First-principles data

Compound, Space group, Case, Functional, Remark, Result
the intermediate in the aqueous cleavage of the Si-O bond of SiF3-OSiH3 (a cluster model of SiO2) by HF, -, "no further explicit waters, etchant at 1 mol/L, associative path; at this point: adduct", B3LYP-D4/C-PCM, -, interatomic distance r(Si-O) for the bond to the departing group 1.937 Å
polar orthorhombic (Pca21) ZrO2 with Mg on 6.25% of the cation sites and Mo on 6.25% of the cation sites, -, "stress-free, one quasi-random Zr28Mg2Mo2O64 cell", r2SCAN+rVV10, -, "unit-cell volume per cation site 33.59 Å^3; average polar distortion amplitude per anion, measured from the fluorite positions 0.272 Å"
Ga3AlP4, P-43m, "interstitial Mn, an ordered alloy", DFT-HSE06, a lower state may be missing; this method missed its lab check, most positive stable charge state 2 e; lowest stable net charge 0.00 e
a single P adatom on W(100), -, -, RPBE, not checked against measurements, atomic adsorption energy with respect to the isolated atom (negative means binding) -6.344 eV